HfTiC<sub>2</sub> (space group No. 160), Mn<sub>Ti</sub> defect (site 1 of 4), doped with 25% manganese by PBEsol+DMFT → largest persistent d-electron local moment in the paramagnet 2.222 Bohr magnetons, maximum instantaneous local moment of a d shell 2.691 Bohr magnetons
V<sub>2</sub>Te<sub>3</sub> (space group No. 167) by PBEsol+DMFT → largest persistent d-electron local moment in the paramagnet 1.703 Bohr magnetons, maximum instantaneous local moment of a d shell 2.446 Bohr magnetons
cobalt(II) hexafluoroantimonate (CoSb<sub>2</sub>F<sub>12</sub>) (space group No. 2), isolated sheet, 1-layer by PBEsol+DMFT → largest persistent d-electron local moment in the paramagnet 2.928 Bohr magnetons, maximum instantaneous local moment of a d shell 2.941 Bohr magnetons
WMoSe4 (space group R3m), neutral Se vacancy (site 1 of 4), 24-atom cell by PBEsol+DMFT → largest persistent d-electron local moment in the paramagnet 0.012 Bohr magnetons, maximum instantaneous local moment of a d shell 1.757 Bohr magnetons
Hf<sub>2</sub>MnB<sub>2</sub> (space group No. 127), Re<sub>Mn</sub> defect, 1/6 substitution by PBEsol+DMFT → largest persistent d-electron local moment in the paramagnet 0.344 Bohr magnetons, maximum instantaneous local moment of a d shell 1.888 Bohr magnetons
Ti<sub>5</sub>V<sub>3</sub>C<sub>2</sub>N<sub>2</sub> (010) surface (space group No. 8), 6.8-Å-thick slab by PBEsol+DMFT → largest persistent d-electron local moment in the paramagnet 1.055 Bohr magnetons, maximum instantaneous local moment of a d shell 2.137 Bohr magnetons, quasiparticle mass enhancement 1.493
MnAu<sub>3</sub> (0001) surface (space group No. 194), 7.0-Å-thick slab by PBEsol+DMFT (remark: not the ground state) → largest persistent d-electron local moment in the paramagnet 4.057 Bohr magnetons, maximum instantaneous local moment of a d shell 4.120 Bohr magnetons
Mn<sub>7</sub>FeAl<sub>8</sub> (space group No. 65), middle dopant–dopant configuration by PBEsol+DMFT → largest persistent d-electron local moment in the paramagnet 2.108 Bohr magnetons, maximum instantaneous local moment of a d shell 2.645 Bohr magnetons